Simulation summary

Crystal & Symmetry & Theory & Ratio of absorption cross-section to particle volume for a small sphere suspended in water at wavelengths of 400 to 700 nm [μm²/μm³] & Ratio of absorption cross-section to particle volume for a small sphere suspended in water at wavelengths of 700 to 1350 nm [μm²/μm³] \\
\hline
Tb3Pd7P4 & C2/m & DFT (r2SCAN) & 14 & 6.7 \\